Formula; Symmetry; Method; one-dimensional r.m.s. amplitude of vibration of potassium atoms at 298 K [Å]; one-dimensional r.m.s. amplitude of vibration of magnesium atoms at 298 K [Å]; one-dimensional r.m.s. amplitude of vibration of zirconium atoms at 298 K [Å]; one-dimensional r.m.s. amplitude of vibration of selenium atoms at 298 K [Å]
potassium magnesium zirconium selenide (K₂MgZr₂Se₆); C2/m, monoclinic; r²SCAN+rVV10; 0.139; 0.124; 0.108; 0.103